## amorphous InGaZnO4, Ga atom (with a share of the trapped electrons; neighbours O at 1.94, 1.95 and 1.97 Å; nearest metal Zn at 2.44 Å; 1.47 Å from the defect) at an O vacancy holding one H (charge -1; as H on metal; the missing O was bonded to 3 In and 1 Ga; nearest metals Ga at 1.5 Å, Zn at 1.9 Å, Ga at 2.2 Å, Zn at 3.2 Å and Ga at 3.3 Å)
LAK on r2SCAN geometries results
remark: such values missed their lab check; a learned potential made the glass; metals trap two of the electrons, and in HSE06 such forms are almost never as stable as charge +1; the sign means little, as η is near 1
quadrupole coupling C_Q of ⁷¹Ga: 16.2 MHz
field-gradient asymmetry η: 0.95

## amorphous Ga2O3, Ga atom (bonded to 4 O at 1.81 to 1.90 Å) (the lower in coupling of 2 such), quenched structure 1, no defects
LAK on r2SCAN geometries results
remark: such values missed their lab check; a learned potential made the glass
quadrupole coupling C_Q of ⁷¹Ga: -22.5 MHz

## amorphous In-Ga-Zn-O (In:Ga:Zn = 2:2:1), Ga atom (neighbours O at 1.88, 1.91, 1.97 and 2.00 Å; H at 1.75 Å; nearest metal Zn at 2.71 Å; 1.75 Å from the defect) at interstitial H (charge -1; as H on metal; nearest metals Ga at 1.8 Å, Zn at 1.9 Å, In at 2.0 Å, Ga at 3.3 Å and Zn at 3.7 Å)
LAK on r2SCAN geometries results
remark: such values missed their lab check; a learned potential made the glass; usually not the lowest form at this charge
quadrupole coupling C_Q of ⁷¹Ga: 15.8 MHz
field-gradient asymmetry η: 0.63

## amorphous In-Ga oxide (In:Ga = 1:2), Ga atom (bonded to 5 O; 2.08 Å from the defect) at an O vacancy holding one H (charge +1; as H on metal; the missing O was bonded to 1 In and 3 Ga; nearest metals Ga at 2.1 Å, Ga at 2.1 Å, In at 2.2 Å, Ga at 2.4 Å and Ga at 3.2 Å)
HSE06 on r2SCAN geometries results
remark: such values missed their lab check; a learned potential made the glass
quadrupole coupling C_Q of ⁷¹Ga: 13.6 MHz

## amorphous In-Ga-Zn-O (In:Ga:Zn = 1:3:2), Ga atom (bonded to 5 O at 1.86 to 2.08 Å), quenched structure 5, no defects
r2SCAN results
remark: such values missed their lab check; a learned potential made the glass
quadrupole coupling C_Q of ⁷¹Ga: 11.8 MHz
field-gradient asymmetry η: 0.66

## amorphous In-Ga-Zn-O (In:Ga:Zn = 2:1:1), Ga atom (bonded to 4 O; 2.66 Å from the defect) at interstitial H (charge -1; as a hydroxyl; nearest metals Ga at 2.4 Å, Ga at 2.7 Å, In at 2.7 Å, Ga at 2.8 Å and Ga at 3.1 Å)
r2SCAN results
remark: such values missed their lab check; a learned potential made the glass; the structure isn't a minimum in HSE06; it may ionize in a larger cell; metals trap two of the electrons, and in HSE06 such forms are almost never as stable as charge +1
quadrupole coupling C_Q of ⁷¹Ga: 8.3 MHz
field-gradient asymmetry η: 0.63

## amorphous In-Ga-Zn-O (In:Ga:Zn = 1:1:2), Ga atom (bonded to 4 O at 1.82 to 1.89 Å), quenched structure 2, no defects
HSE06 on r2SCAN geometries results
remark: such values missed their lab check; a learned potential made the glass
quadrupole coupling C_Q of ⁷¹Ga: -13.0 MHz

## amorphous In-Ga-Zn-O (In:Ga:Zn = 4:2:3), Ga atom (bonded to 4 O; 2.87 Å from the defect) at an O vacancy (charge 0; the missing O was bonded to 1 In and 2 Ga; nearest metals Ga at 1.5 Å, In at 1.7 Å, Ga at 2.9 Å, In at 3.0 Å and Zn at 3.2 Å)
r2SCAN results
remark: such values missed their lab check; a learned potential made the glass
quadrupole coupling C_Q of ⁷¹Ga: 34.9 MHz
field-gradient asymmetry η: 0.55

## amorphous In-Ga-Zn-O (In:Ga:Zn = 1:1:4), Ga atom (with a share of the trapped electrons; neighbours O at 1.83, 1.90 and 1.95 Å; nearest metal Zn at 2.44 Å; 2.75 Å from the defect) at an O vacancy holding one H (charge -1; as H on metal; the missing O was bonded to 2 Ga and 1 Zn; nearest metals Ga at 1.8 Å, Zn at 1.9 Å, Ga at 2.7 Å, Ga at 3.1 Å and Ga at 3.4 Å)
r2SCAN results
remark: such values missed their lab check; a learned potential made the glass; it may ionize in a larger cell; metals trap two of the electrons, and in HSE06 such forms are almost never as stable as charge +1
quadrupole coupling C_Q of ⁷¹Ga: -18.1 MHz
field-gradient asymmetry η: 0.55

## amorphous In-Ga-Zn-O (In:Ga:Zn = 1:2:1), Ga atom (bonded to 5 O; to 4 O without the defect; 3.29 Å from the defect) at interstitial H (charge -1; as a hydroxyl; nearest metals In at 2.6 Å, Ga at 2.6 Å, In at 2.6 Å, Ga at 2.9 Å and Ga at 3.3 Å)
LAK on r2SCAN geometries results
remark: such values missed their lab check; a learned potential made the glass; metals trap two of the electrons, and in HSE06 such forms are almost never as stable as charge +1; includes a lasting rearrangement of the glass
quadrupole coupling C_Q of ⁷¹Ga: -13.8 MHz